| formula | symmetry | method | ΔE<sub>f</sub> [eV/atom] |
|---|---|---|---|
| CaBi2O4 | Fdd2 | r2SCAN | -1.74 |
| Ga<sub>3</sub>Ti<sub>2</sub> | P4/m | r2SCAN | -0.51 |
| Br<sub>2</sub>Cl<sub>4</sub>PuRb<sub>2</sub> | C2/m | r2SCAN+rVV10 | -2.14 |
| Ga<sub>3</sub>Ir<sub>2</sub>Mg<sub>3</sub>Rh | P-62m | r2SCAN | -0.52 |
| Ag<sub>3</sub>Au<sub>2</sub> | Immm | r2SCAN | -0.07 |
| H<sub>4</sub>S<sub>5</sub>Sr<sub>3</sub> | P-3m1 | r2SCAN+rVV10 | -1.28 |
| RaTa2O6 | Pbam | r2SCAN | -3.24 |
| AlMg<sub>3</sub>Zn<sub>2</sub> | Fd-3m | r2SCAN | -0.09 |
| CoNiSn<sub>4</sub> | P4/mmm | r2SCAN | -0.05 |
| ORb<sub>4</sub>Te | Cmcm | r2SCAN+rVV10 | -1.17 |
| Na<sub>4</sub>O<sub>8</sub>Pt<sub>3</sub>Rh | C2/m | r2SCAN | -1.13 |
| B<sub>6</sub>Co<sub>2</sub>Y | Immm | r2SCAN | -0.45 |
| Co<sub>9</sub>HfLa<sub>2</sub> | R-3m | r2SCAN | 0.04 |
| Rh5Zn2GeB2 | P4/mbm | r2SCAN | -0.48 |
| Ba<sub>2</sub>Ge<sub>4</sub>Pd<sub>5</sub> | Fmmm | r2SCAN | -0.66 |
| Ga<sub>2</sub>Ni<sub>9</sub>S<sub>2</sub> | I-4m2 | r2SCAN | -0.33 |